Task: estimate the transition-state theory on RPBE//r2SCAN+rVV10 result for the reaction O-H* + HfCl4 → O-HfCl3* + HCl (first ligand exchange) on a-SiO<sub>2</sub> surface, OH coverage 4.1 nm⁻² (1.45 nm² slab cell) (remark: r2SCAN+rVV10 missed its lab check on barriers; one patch of a glass that a learned potential made; the products lie above the transition state; the reference surface relaxed to a lower form).
Answer: log10 of the gas-surface reaction rate in s⁻¹ per free site at a reactant gas pressure of 1 Torr and 300 °C -5.2 and log10 of the gas-surface reaction rate in s⁻¹ per free site at a reactant gas pressure of 1 Torr and 400 °C -4.4